Calculations on the (100) Mg3NP surface (Pnma, #62) (11.8 Å thin film) with PET-OMAD-S (machine-learned potential) yield a surface energy γ of 1.11 J/m2.

With PBE+D4, we obtain for the (10-10) surface of wurtzite GaN (P63mc) (5.5 Å film) (remark: doubtful: it includes the strain energy of another functional's geometry) a surface energy γ of 1.98 J/m2.